With a mean-field microkinetic model on RPBE//rev-vdW-DF2 (worse than guessing on published processes), we obtain for thermal ALD of ScSi on Sc/Si-terminated ScSi(010) (axes c < a < b) from Sc(N(CH3)2)3, then SiH2I2 (doses: 10 Pa for 2 s then 100 Pa for 10 s, with 5 s purges) (remark: this model missed its lab check; the model has no silicide that is richer in Si; growth from the precursor alone may be false; the model has no sink for the precursor's carbon, so any that stays limits growth; some by-products' volatility is assumed; saturation is unsure, as dense layers rebuild the surface; self-limited growth, with solid SiC favoured) a net Sc growth per cycle (400 °C) of 0.59 atoms/nm².